Q: What does r²SCAN+rVV10 give for Tl2SbCl5 (C2)?
A: The Vzz at the Tl nucleus is -2.86 ×10²¹ V/m², the η of the EFG at Tl is 0.33, the Vzz at the Sb nucleus is -8.75 ×10²¹ V/m², the η of the EFG at Sb is 0.23, the Sb quadrupolar coupling magnitude is 115 MHz and the maximum antimony nuclear quadrupole resonance (NQR) frequency is 34.1 MHz.